{"compound": "Al9NiFeBa", "space_group": "P-6m2", "method": "r²SCAN", "remark": "doubtful: it includes the strain energy of another functional's geometry", "formation energy [eV per atom]": -0.4}
{"compound": "Sn3Rb", "space_group": "P63/mmc", "method": "vdW-DF-cx", "remark": "doubtful: it includes the strain energy of another functional's geometry", "formation energy [eV per atom]": -0.2}